Calculations on Mg on Si's site in zinc-blende GeSi in F-43m (ordered model, neutral, 2 unpaired electrons) with r²SCAN + T-matrix and Boltzmann transport (remark: this method missed its lab check; leaves out scattering by the defect's spin or reorientation; the change in the bonds probably reaches beyond the atoms calculated; rough, as its electronic state depends on the k-points; the real, disordered material conducts heat much less well; sensitive to a small gap between the defect's levels) yield a defect concentration for a 10% reduction in lattice thermal conductivity at room temperature of 2e+18 cm^-3 and a defect concentration for a 50% reduction in lattice thermal conductivity at room temperature of 3.4e+19 cm^-3.

Calculations on an In atom (bonded to 5 O; to 6 O without the defect; 2.69 Å from the defect) at an O vacancy holding one H (charge +1; as H on metal; the missing O was bonded to 3 In and 1 Ga; nearest metals Ga at 1.9 Å, In at 2.3 Å, In at 2.6 Å, In at 2.7 Å and Ga at 3.6 Å) in amorphous In-Ga oxide (In:Ga = 1:1) with DFT-r2SCAN (remark: not checked against measurements; a learned potential made the glass; without the cell's charged background, about 0.2 eV higher per unit of positive charge; with the core hole its sign may differ) yield an initial-state In 1s core-level binding energy shift relative to the In average in the defect-free film of 0.33 eV and an In 1s binding energy shift in the initial-state approximation, relative to the same atom without the defect of 0.12 eV.

Calculations on the reaction Si-CH3 + HBr → Si-Br + CH4 of one molecule with one Si-CH3 bond in porous OSG (SiCOH) network of composition Si27C18O45H54 with three Si atoms for every two methyl groups (at one 1.84 Å bond picked as typical, with the attacked Si bonded to 3 O and 1 C, and the leaving C to 3 H and 1 Si at angles of 110°, 111° and 112° to the bond, at the transition state) with r²SCAN+rVV10 (remark: the glass is a bond-switching model) yield a q_Bader(attacked Si) of 3.14 e, a Bader charge on the leaving C atom of -0.25 e, an AIM charge on the bromine atom from the reactant molecule of -0.69 e and a transferred-H Bader charge of -0.09 e.

Calculations on the amorphous phase of In-Ga-Zn-O with 1:2:1 cation stoichiometry (defect-free, quenched sample 8) with HSE06 ΔSCF on r²SCAN geometries (remark: such values missed their lab check; a learned potential made the glass) yield a change in the site-averaged binding-energy spacing ΔE_B(O 1s − In 3d) on going from crystalline In2O3 to the sample of 0.20 eV, a change in the average O 1s − Ga 2p binding energy difference relative to crystalline β-Ga2O3 of -0.25 eV and a change in the site-averaged binding-energy spacing ΔE_B(O 1s − Zn 2p) on going from crystalline ZnO to the sample of -0.26 eV.

Calculations on a vacancy–Mg defect pair (VN–MgB) in BN in F-43m, no. 216 (charge -1, spin 1/2, about Cs symmetry, nucleus: B with 4 N at 1.56 Å, 2.46 Å from the atom with the most spin) with r²SCAN on HSE06 geometries (remark: in a test radical the isotropic part was over 25% off the all-electron value) yield an a_iso(¹¹B) of 14.8 MHz and a b(¹¹B) (A∥ = a + 2b) of 1.34 MHz.

Calculations on an O atom (bonded to 1 In, 1 Ga and 2 Zn; to 1 In, 1 Ga and 1 Zn without the defect; 2.58 Å from the defect) at interstitial H (charge -1; as a hydroxyl; nearest metals Zn at 2.4 Å, Ga at 2.5 Å, Ga at 2.5 Å, Ga at 2.6 Å and Zn at 3.3 Å) in amorphous In-Ga-Zn oxide (In:Ga:Zn = 2:1:3) with DFT-r2SCAN (remark: such values missed their lab check; a learned potential made the glass; metals trap two of the electrons, and in HSE06 such forms are almost never as stable as charge +1; includes a lasting rearrangement of the glass) yield a ¹⁷O NMR quadrupolar coupling parameter C_Q of 4.61 MHz and a quadrupolar asymmetry of 0.21.

Calculations on a surface O atom (bonded to Zn and Ga, and to Ta of the adsorbate; 0.5 Å below the adsorbate-free surface's top heavy atom) beside the adsorbed product of the step O-H* + O-Ta(NMe2)4* → (O)2Ta(NMe2)3* + HNMe2 (earlier: Ta(NMe2)5 binds at O-H and loses NMe2 as HNMe2) on amorphous InGaZnO4 surface with OH at an areal density of 6.9 nm⁻² (coverage 0.86 per nm²) with r²SCAN+rVV10 (remark: one small patch, and a learned potential made the glass; the surface is metastable, as it has a lower form; the product may have lower forms) yield a d(O–Zn) of 1.94 angstrom, a d(O–Ga) of 2.02 angstrom and an O–Ta bond length to the adsorbate of 2.02 angstrom.

With PBE0-D3(BJ)/SMD//B3LYP-D4, we obtain for the aqueous cleavage of the Hf-N bond of Hf(OH)3-NHHf(OH)3 (a cluster model of the oxidised surface of a nitride of Hf) by acid hydrolysis with H3O⁺ (3 further explicit waters, etchant at 1 mol/L, hydrolysis) (remark: this method missed its lab check; the vibrations don't confirm a saddle; includes the metal's uptake of water; the metal may hold too few waters; forms with a further bridge, which can be much lower, were left out) a ΔG(separated reactants → TS) at 25 °C for Hf–N rupture of -114.4 kJ/mol.

Calculations on the splitting of surface-bound AlH into adsorbed aluminum and hydrogen atoms on Pt(111) with rev-vdW-DF2 (remark: this method puts whole depositions too far uphill) yield a reaction energy for separately adsorbed reactants and products of -0.02 eV.

Calculations on the elementary step N2H4(ad) → NH2NH(ad) + H(ad) on acac-modified Mo(321) (ligand density 1.8 nm⁻²) (1.67 nm² cell, acac: acetylacetonate) with harmonic transition-state theory on rev-vdW-DF2 (remark: this method missed its lab check on clean surfaces' barriers; the layer has a lower arrangement that the search missed; any barrier to entering the layer is left out) yield a log10 of the reactive uptake coefficient at 300 °C, excluding site blocking by the layer of 0.0.

With harmonic transition-state theory on RPBE//rev-vdW-DF2, we obtain for the reaction CH3CH2OH* → CH3CH2O* + H* on Rh(111) precovered with 1.9 (Cp) per nm² (1.57 nm² cell) (remark: the reactant is unbound in this method, so this means little) a log₁₀ of the forward rate constant k_f (s⁻¹) at 200 °C of 5.7, a log₁₀ of the forward rate constant k_f (s⁻¹) at 300 °C of 6.9 and a log₁₀ of the forward rate constant k_f (s⁻¹) at 400 °C of 7.7.

Calculations on a Ga vacancy with added H near the interface of Si3N4 on the polar faces of Al0.25Ga0.75N (3.2 Å into the Al0.25Ga0.75N from interface 1, the metal face, (0001), of Al0.25Ga0.75N against Si3N4) with HISS (remark: one site in one model; not checked against measurements) yield a binding energy E_b referenced to an isolated H atom, positive for a bound state, with the defect charge unchanged at 0 of 4.94 eV, a binding energy E_b referenced to an isolated H atom, positive for a bound state, with the defect charge unchanged at -1 of 5.03 eV, a binding energy E_b referenced to an isolated H atom, positive for a bound state, with the defect charge unchanged at -2 of 5.05 eV, an E_bind(H) (isolated-atom reference, exothermic positive, E_F at midgap of Al0.25Ga0.75N) of 5.03 eV and an energy gain on capture of a neutral H atom from vacuum (Fermi level at the Al0.25Ga0.75N conduction-band minimum, positive if exothermic) of 3.32 eV.

With DFT-HSE06, we obtain for HfO2:La,Y (P21/c monoclinic), La on 3.12% and Y on 3.12% of cation sites, compensating vacancies on 1.56% of O sites (stress-free, one quasi-random Hf30LaYO63 cell) (remark: not checked against measurements) a theoretical band gap (counting any defect levels) of 5.17 eV.

With DFT-r2SCAN, we obtain for a Si dangling bond (backed by two Si and one O) near the interface of HfO2/SiO2 on Si(001) (model 2) (0.5 Å into the Si from interface 1, the upper (001) face of Si against SiO2, total charge -1, reaction: Si-H + H in a bond of the channel → bare Si + H2) (remark: one path at one site in one model; the bonds that change differ from those named; an end point may not be fully relaxed; the reactants have a lower arrangement; the products have a lower arrangement; the same calculation in HSE06 missed its lab check) a reaction energy (negative = exothermic) of 0.18 eV.

With RPBE on rescaled r²SCAN geometries, we obtain for Cl migration by the interstitial mechanism in Nb2N in P-31m (at rest Cl takes a site of N and pushes that atom out) (remark: not checked against measurements; the lowest interstitial has a host atom off its site, which may take a high barrier to reach; in the undisturbed crystal it would dissolve less, bind to vacancies more strongly and perhaps move faster; the small cell strains the saddle, raising its energy; reaching this path from the most stable site may cost more) an activation energy for migration in the (001) plane neglecting zero-point energy of 1.00 eV and a migration energy E_m within the (001) plane including r2SCAN ZPE of 0.98 eV.

Calculations on an ordered monolayer of the amine C8H19N (R-NH2 → RNH2*, R = octyl) on bare RuO2(110) (2.55 molecules per nm², 1 per cell) with r²SCAN+rVV10 on rev-vdW-DF2 geometries (remark: this kind of calculation missed its lab check; r2SCAN+rVV10's magnetism here may be an artefact; such changes were mostly too negative; without spin, though the layer may be magnetic) yield a change in work function after coating (Δφ) of -1.75 eV.

With r²SCAN on HSE06 geometries, we obtain for a Ta–Sr defect pair (TaHf–SrHf) in baddeleyite-type HfO2 (charge 0, spin 1/2, about C1 symmetry, nucleus: Hf with 7 O at 2.03 to 2.23 Å, 3.09 Å from the atom with the most spin) an atomic spin population (Voronoi partitioning) of -0.004 electrons.

Calculations on an O atom (bonded to 1 In and 3 Zn at 1.95 to 2.16 Å) in amorphous In-Zn mixed oxide with a molar In-to-Zn ratio of 1:5 (defect-free, quenched sample 3) with LAK on r²SCAN geometries (remark: such values missed their lab check; a learned potential made the glass) yield a ¹⁷O NMR quadrupolar coupling parameter C_Q of 1.23 MHz.

With HSE06 ΔSCF on r²SCAN geometries, we obtain for Al on Si's site next to Si on Hf's site in HfSiO4 in I41/amd (charge -1, atom: Si with 5 O at 1.70 to 1.91 Å and 1 Si at 2.55 Å, part of the defect) (remark: such values missed their lab check; the frozen core may make Si's shifts 10 to 20% too large) a Si 2p core-level shift (CLS) referenced to the ideal bulk crystal of 1.87 eV.

Calculations on a Si–Mg defect pair (SiN–MgSi) in beta-Si3N4 (charge -1, C1 symmetry, local vibrational mode: the 3rd highest of 6, mostly of atoms other than the defect's Mg) with HSE06 at r²SCAN's lattice (remark: the structure may be metastable in r2SCAN; may lie within the host's longitudinal optical band) yield an ω_harm of 1187 cm⁻¹.

Calculations on BAs in F-43m (in tension along [211], other stresses relaxed) with DFT-r2SCAN yield a true tensile stress σ at ε = 15% of 29.7 GPa, a true tensile stress σ at ε = 16.2% of 29.8 GPa, a true tensile stress σ at ε = 17.5% of 29.7 GPa, a true tensile stress σ at ε = 18.1% of 28.9 GPa, a true tensile stress σ at ε = 18.8% of 27.9 GPa and a true tensile stress σ at ε = 20% of 24.4 GPa.

Calculations on an In atom (bonded to 6 O; 3.31 Å from the defect) at an O vacancy (charge 0; the missing O was bonded to 1 In, 1 Ga and 1 Zn; nearest metals In at 1.8 Å, Ga at 2.5 Å, Zn at 2.6 Å, Zn at 2.7 Å and In at 3.3 Å) in amorphous In-Ga-Zn oxide (In:Ga:Zn = 3:2:1) with DFT-r2SCAN (remark: not checked against measurements; a learned potential made the glass; it may ionize in a larger cell; with the core hole its sign may differ) yield an initial-state In 1s core-level binding energy shift relative to the In average in the defect-free film of 0.26 eV and an In 1s binding energy shift in the initial-state approximation, relative to the same atom without the defect of -0.12 eV.

With r²SCAN on r²SCAN+rVV10 geometries, we obtain for one triplet O2 molecule in a-Ga2O3 (at one cell's bottleneck, centred 1.44 Å from the nearest atom of the undisturbed glass, closest contact O to Ga 2.16 Å) (remark: not checked against measurements; a learned potential made the glass; bonds of the glass change; the search can miss sites where the gas takes an electron or reacts; the gas only turns or shifts at the saddle; the gas is partly an ion, which semilocal DFT favours; some of the gas's spin passes to the glass; the barrier is only a lower bound for its path; a lower path may be missing) an activation energy for permeation, from the gas phase to the top of the easiest path through the glass of 3.84 eV and an E_a for diffusion (highest transition state on the easiest route through the glass vs. the most stable site) of 3.56 eV.

With DFT-HSE06, we obtain for As on Ga's site with added H near the interface of Al2O3 on As-terminated In0.5Ga0.5As(001) (2.3 Å into the In0.5Ga0.5As from interface 1, the upper As-terminated (001) face of In0.5Ga0.5As against Al2O3) (remark: one site in one model) a total spin magnetization in charge state -1 of 0.00 Bohr magnetons.

Calculations on the reaction HfCp2* → Hf(cyclo[CCHCHCHCH])(Cp)* + H* on Si-terminated HfSi(210) (axes b < c < a) with optB88-vdW//rev-vdW-DF2 (remark: the same calculation in rev-vdW-DF2 missed its lab check) yield a transition-state energy relative to the adsorbed reactant of 0.48 eV.

Calculations on TiCl4(tetrahydrofuran) → TiCl4 + tetrahydrofuran, isolated molecules (thf: tetrahydrofuran) with B2GP-PLYP-D3(BJ)//ωB97X-D3(BJ) (remark: not checked against measurements) yield a bond strength (BDE, 0 K) of 0.65 eV.

Calculations on a vacancy–Al defect pair (VZn–AlZn) in zinc blende ZnSe in F-43m, no. 216 (charge -1, Cs symmetry) with DFT-r2SCAN yield a mean Al–Se distance over 4 neighbors of the defect Al atom in a 64-site cell with one k-point of 2.412 angstrom and a net spin magnetic moment of 0 Bohr magnetons.

With DFT-PBEsol, we obtain for the band of the bend of OH bonded to two Zr (the highest in wavenumber of 3 such; 2 modes per cell) at the reacting site before the step O-H* + HfCl4 → O-HfCl3* + HCl on hydroxylated m-ZrO2(001) with 7.5 bridging OH/nm² (1.1 nm² cell) (remark: not checked against measurements) an IR intensity per cell with the field normal to the surface of 3.3 km/mol.

Calculations on the aqueous cleavage of the Sn-N bond of Sn(OH)3-NHSn(OH)3 (a cluster model of the oxidised surface of a nitride of Sn) by H3PO4 (3 further explicit waters, etchant at 1 mol/L, a path on which the metal first binds the new group) with ωB97M-V/C-PCM//B3LYP-D4 (remark: this method missed its lab check; the change with temperature is unreliable; rough, as its top isn't a saddle; the metal has fewer neighbors than in many solids, so may react far more easily than its film; the metal may hold too few waters; ωB97M-V's barriers on metals are below measured ones; forms with a further bridge, which can be much lower, were left out) yield a log10 k (Eyring, per bond, k in s⁻¹, 80 °C, 1 M etchant) of 2.6 and a log10 k (Eyring, per bond, k in s⁻¹, 160 °C, 1 M etchant) of 4.5.

With r²SCAN+rVV10, we obtain for one H2O molecule in amorphous Hf2Si2O5N2 (at one cell's lowest site, centred 2.21 Å from the nearest atom of the undisturbed glass, closest contact H to O 1.48 Å, at rest) (remark: a learned potential made the glass; for the intact gas, which may also react with the glass) a net Bader charge on the molecule of 0.00 e, an internuclear distance of the longest bond in the molecule of 1.007 angstrom, a maximum atomic displacement of the glass of 0.48 angstrom and a ΔE_strain of the amorphous host of 0.54 eV.

With r²SCAN on HSE06 geometries, we obtain for F on O's site next to Hf on Y's site in cubic Y2O3 in Ia-3 (charge -1, spin 1/2, on the Y site with 6 O at a mean 2.28 Å, about C1 symmetry, nucleus: O with 4 Y at 2.22 to 2.30 Å, 4.07 Å from the atom with the most spin) (remark: in a test radical the isotropic part was over 25% off the all-electron value) an isotropic part of the ¹⁷O hyperfine tensor of -19.4 MHz and an anisotropic part b of the ¹⁷O hyperfine interaction (A∥ = a_iso + 2b) of -4.16 MHz.

With HSE06 on r²SCAN geometries (VASP), we obtain for interstitial helium at a double Shockley-type stacking fault on (0001), (6,2) in Zhdanov notation, in SiC in P63mc, no. 186 (4H polytype, Zhdanov numbers counted towards the Si face, charge 0) (remark: not checked against measurements; the roomier sites of the hexagonal layers at the fault's edges weren't tried) a segregation energy E_fault − E_bulk for the lowest site near the fault's middle of 0.559 eV.